Relaxed structures from a DFT study of N on O's site near the interface of amorphous HfO2 on amorphous InGaZn4O7

They can include metastable forms and reference structures, such as a clean host or a free molecule. Learned potentials proposed many of the starting structures, and made any amorphous part.

A periodic cell (Ga11Hf40In11NO156Zn44, charge +1), relaxed in r2SCAN:
263
Lattice="11 0 0 0 11 0 0 0 26.5684" pbc="T T T"
O 4.46 8.712 0.167
O 0.022 7.189 0.61
O 3.055 6.571 0.743
O 6.923 8.975 0.814
In 1.425 2.565 0.863
O 9.692 9.538 0.891
Zn 0.075 10.866 0.974
Zn 7.392 7.054 1.05
O 1.881 10.095 1.113
O 6.141 5.584 1.293
Zn 2.717 8.425 1.291
O 5.274 0.064 1.425
Zn 5.776 1.959 1.446
O 1.43 4.545 1.468
In 7.952 10.642 1.535
Zn 4.278 5.501 1.909
Zn 5.45 9.005 1.94
Zn 3.357 0.088 2.039
O 10.767 1.63 1.977
O 7.659 1.632 2.169
Zn 10.121 7.962 2.202
O 2.535 1.796 2.483
O 5.044 3.533 2.469
O 8.825 4.193 2.607
Ga 9.209 2.432 2.704
Zn 6.822 4.39 2.692
O 8.37 7.203 2.764
O 4.076 8.716 3.142
Zn 1.364 5.223 3.227
O 3.335 5.566 3.648
Zn 0.838 1.706 3.721
O 10.998 6.485 3.72
N 3.972 10.129 3.739
O 7.502 10.22 3.653
In 3.555 3.136 3.814
O 10.191 9.151 3.914
In 8.971 5.643 4.143
Zn 8.092 8.503 4.306
Zn 5.735 10.895 4.285
O 9.782 1.813 4.432
O 1.56 3.516 4.384
Zn 9.397 10.887 4.495
O 7.004 4.75 4.619
O 2.076 8.232 4.722
Ga 0.265 7.953 4.833
O 4.901 1.913 4.921
Ga 3.349 6.846 5.001
O 1.425 0.341 5.058
Ga 2.709 9.947 5.137
Zn 6.239 3.225 5.46
O 8.157 7.122 5.635
O 4.944 7.295 5.759
Zn 0.894 4.583 5.921
O 9.925 4.876 5.894
Zn 9.454 2.96 6.084
Zn 6.422 6.034 6.09
O 8.872 10.437 6.265
O 5.951 10.761 6.305
O 2.274 5.948 6.377
Ga 1.158 1.266 6.631
O 10.979 7.847 6.64
Zn 4.598 1.179 6.724
O 7.655 2.366 6.724
O 5.25 4.402 6.842
Zn 5.267 8.92 6.793
O 0.348 2.883 6.907
O 3.296 9.565 6.877
Ga 7.565 0.458 6.991
In 9.347 6.529 7.345
Zn 10.137 9.531 7.412
O 2.813 1.165 7.461
Zn 3.657 5.158 7.602
Zn 1.759 7.458 7.749
O 0.22 0.152 7.755
O 7.529 5.474 7.951
In 6.52 3.583 8.403
O 6.272 8.282 8.362
O 5.203 1.937 8.452
Ga 2.584 10.411 8.472
Zn 0.57 3.82 8.7
O 10.684 5.56 8.706
O 7.59 0.225 8.792
O 9.323 8.332 8.781
O 2.528 4.08 8.924
O 3.41 6.818 8.868
O 1.444 8.984 8.913
Zn 3.28 2.289 9.191
Ga 0.207 0.875 9.463
Zn 4.553 8.301 9.472
In 6.675 6.412 9.616
O 4.134 10.195 9.603
Zn 5.662 0.513 9.674
O 10.62 2.545 9.803
In 7.633 9.301 9.832
O 1.998 0.712 9.878
O 5.279 4.841 9.991
Zn 8.208 1.319 10.447
O 7.328 3.094 10.397
In 10.886 8.903 10.358
O 10.036 10.839 10.375
In 3.235 5.452 10.492
Ga 10.248 5.875 10.451
O 8.393 6.08 10.858
O 5.998 7.952 10.867
O 4.064 2.056 11.012
O 0.5 7.058 11.093
O 6.854 10.954 11.134
Zn 5.546 3.324 11.362
O 8.894 8.833 11.52
In 3.277 10.935 11.538
Zn 8.382 4.229 11.638
O 10.383 4.513 11.706
Zn 10.748 2.595 11.771
O 1.524 9.753 11.943
O 2.244 4.547 12.103
O 3.679 6.853 12.109
Zn 2.037 7.924 12.185
O 9.054 1.582 12.296
Zn 9.354 10.606 12.252
Zn 2.742 2.622 12.4
Zn 8.274 7.337 12.553
Ga 5.131 7.918 12.599
O 4.666 9.706 12.595
O 1.002 1.8 12.971
Zn 6.326 10.769 12.976
Zn 0.514 5.443 13.061
O 5.121 4 13.153
O 3.715 0.932 13.443
O 6.524 7 13.428
O 8.161 4.093 13.566
Zn 3.455 5.103 13.62
Zn 1.011 10.848 13.699
O 6.531 1.609 13.795
O 1.372 7.098 13.796
Ga 8.263 2.264 13.879
O 9.55 6.641 13.869
O 10.179 9.96 13.874
Zn 6.46 5.057 13.997
Zn 10.73 8.114 14.329
O 7.137 9.575 14.293
O 2.944 3.191 14.401
O 10.919 4.259 14.633
Zn 4.056 10.255 14.607
Hf 4.797 2.229 14.681
O 4.503 8.192 14.731
O 2.171 9.715 14.882
Hf 1.124 2.685 14.982
O 9.326 1.525 15.188
Hf 9.28 5.252 15.352
O 3.107 5.748 15.439
Hf 2.565 7.705 15.433
Hf 8.725 10.323 15.366
Hf 6.495 7.835 15.53
O 0.981 0.85 15.601
O 7.267 5.886 15.615
O 4.742 0.682 16.022
O 5.12 3.768 16.031
O 8.467 8.338 16.104
O 8.211 3.752 16.242
O 0.635 7.958 16.165
O 7.511 0.485 16.51
O 10.23 10.012 16.622
O 1.837 3.306 16.808
Hf 1.305 10.282 16.868
O 5.389 6.575 17.023
O 5.871 9.11 17.005
Hf 3.399 4.618 17.11
O 9.83 6.033 17.131
Hf 8.734 2.049 17.234
O 2.894 8.777 17.2
Hf 6.614 4.726 17.382
Hf 10.08 8.05 17.453
Hf 5.844 0.077 17.652
O 1.963 0.69 18.087
O 10.27 3.518 18.078
Hf 4.47 7.934 18.194
O 10.191 1.041 18.286
O 7.267 2.897 18.346
O 2.98 6.222 18.293
Hf 0.932 2.305 18.515
O 4.902 4.271 18.497
O 0.305 9.419 18.659
O 7.704 5.839 18.754
O 8.737 8.691 18.901
O 7.546 0.336 18.963
O 4.749 9.884 18.975
O 5.095 1.5 19.2
O 2.346 3.802 19.218
Hf 9.591 5.111 19.179
O 0.337 6.88 19.347
Hf 9.397 10.613 19.562
O 5.653 7.419 19.824
Hf 4.206 3.234 20.088
Hf 1.897 5.693 20.061
Hf 7.245 2.008 20.299
Hf 7.684 7.67 20.259
O 8.676 3.671 20.39
Hf 1.086 8.769 20.36
O 0.675 2.011 20.532
O 2.809 7.598 20.572
O 2.421 10.306 20.585
Hf 4.375 10.982 20.556
O 10.994 4.692 20.736
O 9.025 1.147 20.824
O 9.045 6.43 20.912
O 5.926 3.429 21.095
O 10.918 10.359 21.067
O 3.364 1.673 21.22
O 3.62 5.041 21.171
O 8.394 9.533 21.283
O 6.209 0.521 21.392
Hf 10.049 2.757 21.563
Hf 4.72 7.414 21.653
Hf 1.612 0.71 21.858
O 4.754 9.46 21.892
O 6.76 7.987 22.131
O 10.984 8.024 22.095
O 1.455 6.007 22.33
Hf 10.293 5.912 22.426
O 7.905 2.557 22.64
O 5.756 5.914 22.656
Hf 6.671 10.046 22.654
O 10.87 1.2 22.945
Hf 6.6 4.108 22.925
Hf 9.936 9.901 22.864
O 1.845 3.364 23.029
Hf 3.058 4.798 23.144
O 1.674 9.777 23.072
O 10.365 3.973 23.199
O 8.328 5.531 23.384
O 3.591 7.301 23.367
Hf 1.567 7.777 23.495
O 8.327 10.93 23.521
O 4.691 3.547 23.624
O 2.335 1.053 23.831
O 8.855 8.33 23.827
Hf 7.168 7.098 24.069
O 5.763 0.651 24.194
Hf 0.595 2.527 24.472
O 0.029 6.764 24.536
O 6.059 8.909 24.465
Hf 7.819 1.572 24.591
Hf 4.048 1.978 24.816
O 10.822 9.697 24.777
O 7.234 3.641 24.924
Zn 9.192 4.213 24.892
O 2.584 5.709 24.946
O 9.582 2.177 25.091
Hf 1.871 10.485 25.111
O 5.662 6.185 25.257
O 2.219 8.438 25.326
Hf 3.994 7.233 25.473
O 2.433 2.947 25.643
O 3.731 0.109 25.733
Hf 9.878 8.133 25.677
O 0.03 4.17 25.772
O 8.267 6.933 25.889
Hf 5.634 10.315 25.914
O 0.79 0.974 26.035
O 7.379 0.387 26.207
Zn 5.971 4.453 26.195
O 5.147 2.677 26.335
Hf 1.137 5.705 26.394

A periodic cell (Ga11Hf40In11NO156Zn44, charge +1), relaxed in r2SCAN:
263
Lattice="11 0 0 0 11 0 0 0 26.5684" pbc="T T T"
O 4.374 8.63 0.095
O 10.934 7.119 0.558
O 2.946 6.499 0.658
In 1.419 2.545 0.829
O 9.671 9.485 0.9
Zn 0.068 10.82 1.006
O 6.641 8.957 1.057
Zn 7.284 7.123 1.153
O 1.847 10.014 1.238
O 6.139 5.543 1.335
O 5.176 0.017 1.429
Zn 5.921 1.823 1.42
Zn 2.807 8.388 1.356
O 1.283 4.503 1.459
In 7.954 10.501 1.602
O 10.835 1.584 2.017
Zn 4.416 6.098 1.969
Zn 3.269 0.081 2.062
Zn 10.137 7.913 2.183
O 7.788 1.463 2.263
O 2.602 1.868 2.452
O 5.421 3.209 2.641
Zn 5.384 9.332 2.588
O 8.886 4.136 2.685
Zn 6.912 4.382 2.714
Ga 9.281 2.372 2.769
O 8.393 7.258 2.796
O 4.184 7.864 2.875
Zn 1.44 5.212 3.193
O 3.442 5.465 3.577
O 0.084 6.526 3.649
O 7.066 9.999 3.586
Zn 0.967 1.856 3.708
In 3.709 3.238 3.709
N 4.08 10.453 3.811
O 10.252 9.191 3.908
In 9.024 5.715 4.138
Zn 5.789 0.268 4.432
O 1.707 3.562 4.402
O 9.957 1.878 4.506
Zn 8.191 8.703 4.463
O 7.074 4.874 4.641
O 2.163 8.337 4.579
Ga 3.557 7.007 4.693
Zn 10.127 10.948 4.72
Ga 0.373 7.968 4.775
O 4.95 2.044 5.047
O 1.335 0.316 5.059
Ga 2.783 10.01 5.111
Zn 6.325 3.349 5.467
O 8.269 7.206 5.67
O 5.051 7.392 5.694
Zn 1.039 4.698 5.903
O 10.045 4.967 5.865
Zn 9.558 3.072 6.104
Zn 6.516 6.145 6.107
O 8.896 10.39 6.109
O 2.409 6.096 6.232
O 6.015 10.856 6.396
Ga 1.199 1.35 6.625
O 0.09 7.927 6.582
O 7.757 2.423 6.709
Zn 4.676 1.297 6.81
Zn 5.359 8.986 6.756
Ga 7.701 0.509 6.948
O 0.475 3.002 6.897
O 5.329 4.488 6.863
O 3.305 9.515 6.857
In 9.452 6.586 7.336
O 2.851 1.147 7.417
Zn 10.21 9.571 7.381
Zn 3.704 5.29 7.505
Zn 1.983 7.676 7.553
O 0.09 0.322 7.681
O 7.601 5.541 7.954
O 6.345 8.349 8.346
In 6.578 3.663 8.415
O 5.235 2.029 8.519
Ga 2.668 10.472 8.459
Zn 0.634 3.885 8.704
O 10.678 5.568 8.721
O 9.4 8.394 8.749
O 7.706 0.286 8.757
O 3.477 6.912 8.828
O 1.444 9.116 8.811
O 2.597 4.16 8.877
Zn 3.306 2.37 9.217
Ga 0.233 0.932 9.429
Zn 4.633 8.364 9.456
In 6.734 6.469 9.614
O 4.194 10.259 9.585
Zn 5.741 0.56 9.651
O 2.034 0.784 9.832
O 10.67 2.605 9.801
In 7.711 9.356 9.801
O 5.332 4.907 10.008
In 10.955 8.952 10.32
Zn 8.269 1.372 10.427
O 7.366 3.139 10.401
In 3.275 5.527 10.448
O 10.101 10.884 10.373
Ga 10.288 5.92 10.46
O 8.435 6.129 10.869
O 6.051 8.009 10.857
O 4.076 2.104 11.035
O 0.564 7.108 11.043
O 6.91 10.992 11.101
Zn 5.569 3.373 11.356
O 8.947 8.87 11.497
In 3.315 10.991 11.527
Zn 8.417 4.279 11.638
O 10.418 4.558 11.718
Zn 10.773 2.634 11.765
O 1.572 9.796 11.911
O 2.286 4.598 12.073
O 3.71 6.904 12.079
Zn 2.066 7.962 12.171
Zn 9.411 10.637 12.24
O 9.083 1.611 12.286
Zn 2.745 2.672 12.398
Zn 8.3 7.393 12.545
Ga 5.163 7.958 12.58
O 4.704 9.75 12.576
Zn 6.371 10.788 12.947
O 1.016 1.828 12.968
Zn 0.56 5.45 13.069
O 5.139 4.021 13.157
O 6.547 7.028 13.411
O 3.707 0.95 13.452
O 8.177 4.111 13.56
Zn 3.48 5.125 13.61
Zn 1.035 10.876 13.69
O 6.538 1.622 13.779
O 1.384 7.12 13.767
Ga 8.27 2.279 13.861
O 9.55 6.665 13.87
O 10.203 9.98 13.871
Zn 6.476 5.089 13.976
Zn 10.74 8.129 14.321
O 7.158 9.588 14.278
O 2.951 3.216 14.393
O 10.931 4.273 14.632
Zn 4.071 10.27 14.594
Hf 4.804 2.242 14.676
O 4.515 8.212 14.705
O 2.177 9.731 14.87
Hf 1.137 2.7 14.987
O 9.312 1.529 15.178
Hf 9.277 5.261 15.335
O 3.106 5.763 15.43
Hf 2.573 7.719 15.408
Hf 8.738 10.329 15.367
Hf 6.506 7.846 15.521
O 0.978 0.865 15.605
O 7.26 5.896 15.608
O 4.756 0.69 16.012
O 5.109 3.773 16.033
O 0.639 7.943 16.146
O 8.464 8.346 16.108
O 8.197 3.762 16.23
O 7.526 0.466 16.538
O 10.243 10.001 16.619
O 1.838 3.315 16.814
Hf 1.306 10.275 16.86
O 5.37 6.562 17.011
O 5.867 9.1 17.005
Hf 3.39 4.64 17.113
O 9.81 6.021 17.12
Hf 8.729 2.065 17.217
O 2.896 8.768 17.178
Hf 6.598 4.715 17.371
Hf 10.092 8.028 17.455
Hf 5.835 0.066 17.658
O 1.944 0.684 18.09
O 10.248 3.508 18.069
Hf 4.462 7.922 18.181
O 10.149 1.024 18.294
O 7.24 2.859 18.328
O 2.965 6.221 18.321
Hf 0.908 2.294 18.515
O 4.884 4.262 18.5
O 0.333 9.376 18.636
O 7.683 5.822 18.75
O 8.75 8.651 18.919
O 7.483 0.275 19.002
O 4.715 9.874 18.965
O 5.081 1.484 19.21
O 2.309 3.785 19.235
Hf 9.568 5.1 19.183
O 0.268 6.819 19.319
Hf 9.348 10.596 19.562
O 5.618 7.4 19.824
Hf 4.18 3.215 20.084
Hf 1.835 5.661 20.081
Hf 7.197 1.978 20.302
Hf 7.652 7.647 20.27
O 8.635 3.628 20.382
Hf 1.055 8.759 20.367
O 0.622 1.977 20.519
O 2.733 7.556 20.632
O 2.386 10.289 20.601
Hf 4.346 10.955 20.561
O 10.938 4.657 20.741
O 8.969 1.112 20.842
O 8.966 6.376 20.955
O 10.864 10.328 21.05
O 5.888 3.397 21.116
O 3.327 1.653 21.197
O 3.576 5.002 21.197
O 8.338 9.499 21.289
O 6.157 0.503 21.427
Hf 10.004 2.728 21.56
Hf 4.682 7.346 21.659
Hf 1.573 0.709 21.855
O 4.717 9.413 21.878
O 6.711 7.943 22.145
O 10.949 7.966 22.061
O 1.394 5.92 22.326
Hf 10.215 5.882 22.473
O 7.855 2.518 22.687
O 5.74 5.864 22.666
Hf 6.62 9.997 22.664
O 10.819 1.142 22.949
O 1.73 3.226 22.939
Hf 9.903 9.85 22.854
Hf 6.527 4.041 22.976
Hf 2.941 4.661 23.134
O 1.558 9.728 23.053
O 10.301 3.924 23.203
O 3.564 7.291 23.362
O 8.277 5.462 23.492
Hf 1.536 7.704 23.455
O 8.281 10.86 23.548
O 4.612 3.471 23.632
O 2.334 0.979 23.817
O 8.848 8.227 23.773
Hf 7.102 7.068 24.091
O 5.714 0.611 24.253
Hf 0.527 2.462 24.474
O 10.962 6.714 24.494
O 6.062 8.883 24.482
Hf 7.749 1.472 24.637
O 10.73 9.702 24.796
Hf 4.036 1.889 24.853
Zn 9.118 4.107 24.886
O 2.469 5.662 24.862
O 7.152 3.545 24.986
O 9.524 2.102 25.114
Hf 1.808 10.422 25.068
O 5.598 6.109 25.274
O 2.118 8.387 25.289
Hf 3.907 7.151 25.45
O 2.384 2.924 25.581
Hf 9.835 8.099 25.648
O 10.973 4.103 25.744
O 3.654 0.038 25.766
O 0.773 0.919 26.046
O 8.117 7.099 25.959
Hf 5.541 10.195 26.007
O 7.317 0.294 26.286
Zn 5.889 4.398 26.264
O 5.082 2.614 26.403
Hf 1.072 5.656 26.377

A periodic cell (Ga11Hf40In11NO156Zn44, net moment 1 μB), relaxed in r2SCAN:
263
Lattice="11 0 0 0 11 0 0 0 26.5684" pbc="T T T"
O 4.375 8.703 0.174
O 10.964 7.183 0.575
O 2.942 6.585 0.681
In 1.379 2.604 0.82
O 6.816 8.956 0.867
O 9.782 9.534 0.899
Zn 7.386 7.096 1.117
Zn 0.21 10.82 1.163
O 6.146 5.596 1.342
O 5.33 0.036 1.406
Zn 6.009 1.885 1.405
O 1.292 4.561 1.474
Zn 2.887 8.46 1.476
In 8.013 10.52 1.548
Zn 3.553 0.346 1.999
O 10.828 1.649 2.018
Zn 4.42 6.13 1.996
O 1.842 9.997 2.107
O 7.811 1.468 2.222
Zn 10.165 7.937 2.223
O 2.605 1.96 2.408
Zn 5.605 9.145 2.45
O 5.42 3.249 2.61
O 8.875 4.181 2.631
Zn 6.893 4.437 2.738
Ga 9.25 2.42 2.762
O 8.424 7.253 2.799
O 4.216 7.929 2.931
Zn 1.499 5.249 3.218
O 7.111 9.961 3.544
O 3.472 5.482 3.599
Zn 0.902 1.989 3.694
In 3.741 3.26 3.736
O 0.092 6.503 3.667
O 10.296 9.168 3.938
N 4.007 10.674 3.878
Ga 2.272 10.069 4.036
In 9.05 5.694 4.148
Zn 5.794 0.163 4.405
O 1.726 3.592 4.399
O 9.856 1.911 4.493
Zn 8.211 8.688 4.5
O 7.121 4.824 4.669
Ga 3.606 7.057 4.699
O 2.138 8.345 4.651
Zn 10.053 10.966 4.724
Ga 0.353 7.899 4.846
O 1.134 0.35 4.879
O 4.976 2.052 5.043
Zn 6.351 3.31 5.502
O 5.149 7.354 5.631
O 8.316 7.166 5.673
Zn 1.071 4.682 5.929
O 10.077 4.931 5.884
Zn 9.575 3.047 6.137
Zn 6.55 6.094 6.134
O 8.881 10.314 6.11
O 2.439 6.088 6.223
O 6.045 10.821 6.361
Ga 1.207 1.232 6.569
O 0.102 7.86 6.638
Zn 4.646 1.203 6.749
Zn 5.4 8.954 6.68
O 7.776 2.382 6.755
O 0.537 2.926 6.861
O 5.338 4.467 6.891
Ga 7.711 0.465 6.951
O 2.84 0.891 7.302
In 9.466 6.537 7.364
O 3.566 9.106 7.39
Zn 10.248 9.516 7.413
Zn 3.691 5.245 7.515
O 10.998 0.331 7.626
Zn 2.081 7.706 7.554
O 7.63 5.467 7.96
O 6.426 8.266 8.298
In 6.561 3.598 8.427
O 5.197 1.956 8.492
Ga 2.733 10.372 8.517
Zn 0.651 3.815 8.68
O 10.688 5.497 8.739
O 7.689 0.233 8.76
O 9.398 8.344 8.775
O 1.333 9.155 8.811
O 2.607 4.071 8.879
O 3.456 6.781 8.891
Zn 3.326 2.303 9.236
Zn 4.601 8.364 9.199
Ga 0.253 0.881 9.384
In 6.725 6.431 9.578
Zn 5.758 0.528 9.67
O 4.227 10.259 9.745
O 2.055 0.778 9.798
O 10.671 2.552 9.787
In 7.692 9.303 9.793
O 5.36 4.85 10.04
In 10.923 8.919 10.35
Zn 8.318 1.325 10.405
O 7.376 3.075 10.402
O 10.107 10.88 10.379
In 3.294 5.447 10.473
Ga 10.292 5.878 10.463
O 6.038 7.993 10.783
O 8.429 6.096 10.868
O 4.085 2.093 11.074
O 0.533 7.08 11.1
O 6.951 10.968 11.127
Zn 5.597 3.331 11.386
O 8.938 8.854 11.508
Zn 8.418 4.239 11.624
In 3.336 10.968 11.572
Zn 10.792 2.596 11.743
O 10.416 4.52 11.727
O 1.59 9.777 11.94
O 2.273 4.579 12.096
O 3.724 6.849 12.14
Zn 2.084 7.934 12.176
Zn 9.381 10.627 12.239
O 9.096 1.606 12.299
Zn 2.753 2.662 12.414
Zn 8.303 7.356 12.531
Ga 5.194 7.938 12.458
O 4.717 9.704 12.646
O 1.026 1.818 12.982
Zn 6.373 10.777 12.957
Zn 0.551 5.458 13.064
O 5.147 4.014 13.176
O 6.53 7.052 13.404
O 3.727 0.927 13.487
O 8.177 4.117 13.56
Zn 3.493 5.149 13.608
Zn 1.039 10.867 13.696
O 6.546 1.62 13.79
O 1.388 7.126 13.79
Ga 8.277 2.285 13.856
O 9.554 6.669 13.873
O 10.198 9.987 13.876
Zn 6.481 5.106 13.967
Zn 10.745 8.137 14.32
O 7.148 9.601 14.315
O 2.962 3.211 14.406
O 10.932 4.284 14.648
Zn 4.084 10.249 14.633
Hf 4.813 2.241 14.688
O 4.5 8.231 14.846
O 2.169 9.742 14.904
Hf 1.14 2.707 14.985
O 9.313 1.549 15.188
Hf 9.278 5.275 15.341
O 3.108 5.765 15.439
Hf 2.568 7.724 15.439
Hf 8.741 10.345 15.372
Hf 6.491 7.866 15.522
O 0.972 0.883 15.623
O 7.256 5.915 15.601
O 4.769 0.701 16.042
O 5.114 3.776 16.05
O 8.474 8.358 16.11
O 8.197 3.784 16.241
O 0.628 7.963 16.163
O 7.537 0.482 16.553
O 10.236 10.028 16.636
O 1.841 3.33 16.82
Hf 1.301 10.291 16.875
O 5.378 6.558 17.042
O 5.902 9.103 17.048
Hf 3.399 4.645 17.112
O 9.81 6.039 17.131
Hf 8.735 2.087 17.22
O 2.876 8.783 17.226
Hf 6.598 4.735 17.375
Hf 10.075 8.052 17.454
Hf 5.851 0.075 17.672
O 1.944 0.707 18.098
O 10.256 3.534 18.072
Hf 4.464 7.937 18.192
O 10.153 1.052 18.303
O 7.248 2.873 18.338
O 2.965 6.225 18.318
Hf 0.915 2.32 18.512
O 4.89 4.272 18.512
O 0.307 9.403 18.657
O 7.685 5.837 18.76
O 8.737 8.673 18.92
O 7.494 0.291 19.018
O 4.729 9.889 18.979
O 5.098 1.503 19.228
Hf 9.571 5.122 19.186
O 2.316 3.8 19.251
O 0.292 6.849 19.346
Hf 9.362 10.612 19.555
O 5.616 7.411 19.837
Hf 4.19 3.241 20.096
Hf 1.856 5.685 20.083
Hf 7.206 1.991 20.311
Hf 7.648 7.665 20.272
O 8.645 3.647 20.382
Hf 1.064 8.771 20.373
O 0.621 2.01 20.521
O 2.392 10.316 20.545
O 2.758 7.584 20.606
Hf 4.355 10.977 20.564
O 10.943 4.681 20.756
O 8.982 1.124 20.85
O 8.988 6.409 20.938
O 5.901 3.419 21.127
O 10.871 10.349 21.052
O 3.325 1.674 21.186
O 3.597 5.047 21.198
O 8.334 9.512 21.289
O 6.165 0.519 21.445
Hf 9.999 2.748 21.57
Hf 4.68 7.371 21.672
Hf 1.578 0.72 21.811
O 4.715 9.438 21.887
O 10.936 7.999 22.084
O 6.71 7.952 22.15
O 1.41 5.978 22.333
Hf 10.234 5.899 22.453
O 7.882 2.551 22.677
O 5.709 5.879 22.703
Hf 6.609 10.01 22.686
Hf 9.865 9.878 22.832
O 10.858 1.172 22.952
O 1.77 3.338 22.974
Hf 6.554 4.072 22.98
O 1.659 9.738 22.974
O 10.32 3.947 23.219
Hf 3.007 4.75 23.161
O 8.281 5.497 23.428
O 3.55 7.314 23.375
Hf 1.518 7.743 23.481
O 8.273 10.911 23.526
O 4.635 3.497 23.652
O 2.366 1.043 23.764
O 8.798 8.308 23.814
Hf 7.109 7.072 24.11
O 5.707 0.617 24.269
Hf 0.568 2.528 24.45
O 10.962 6.748 24.516
O 6.014 8.873 24.488
Hf 7.8 1.526 24.64
O 10.793 9.676 24.702
Hf 4.065 1.917 24.878
Zn 9.152 4.167 24.92
O 2.493 5.718 24.901
Hf 1.83 10.479 24.944
O 7.195 3.598 24.988
O 9.581 2.116 25.111
O 5.591 6.161 25.303
O 2.147 8.482 25.307
Hf 3.921 7.236 25.489
O 2.382 2.916 25.591
Hf 9.843 8.134 25.661
O 3.628 0.06 25.816
O 0.008 4.132 25.762
O 8.218 6.968 25.912
Hf 5.593 10.225 26.014
O 0.859 0.82 26.139
O 7.377 0.338 26.24
Zn 5.909 4.443 26.281
O 5.116 2.648 26.396
Hf 1.094 5.715 26.411
